crystal  space group  method  result  experiment
MnWBr4  P1  r2SCAN+U+rVV10  mass per unit volume 5.14 g/cm^3  -
tetradymite-type Sb2Te2Se  -  r2SCAN+D4  mass per unit volume 6.13 g/cm^3; energy relative to the most stable decomposition products -10 meV/atom  -
WCoB  Pnma  DFT-PBE  mass per unit volume 13.65 g/cm^3; energy relative to the most stable decomposition products -47 meV/atom; cohesive energy 6.99 eV per atom; total DOS at the Fermi energy 0.22 per eV per atom  density 13.69 g/cm³
KMgSb  P4/nmm  DFT-PBE  mass per unit volume 3.15 g/cm^3; cohesive energy 2.29 eV per atom  -
NaIO4  P2/c  DFT (r2SCAN)  mass per unit volume 4.52 g/cm^3; energy relative to the most stable decomposition products 109 meV/atom; cohesive energy 2.97 eV per atom  NaIO4 (H0_4, tetragonal, I41/a): density 4.174 g/cm³
Ta2BSe2  R-3m  r2SCAN+rVV10  mass per unit volume 10.13 g/cm^3; energy relative to the most stable decomposition products 139 meV/atom; cohesive energy 6.46 eV per atom; total DOS at the Fermi energy 0.46 per eV per atom  -
Zr2NCl2  P-3m1  r2SCAN+rVV10  mass per unit volume 4.97 g/cm^3; energy relative to the most stable decomposition products -3 meV/atom; cohesive energy 5.91 eV per atom; total DOS at the Fermi energy 0.21 per eV per atom  -
HfNS  P-3m1  DFT (r2SCAN)  mass per unit volume 8.02 g/cm^3; energy relative to the most stable decomposition products 206 meV/atom; cohesive energy 6.21 eV per atom  -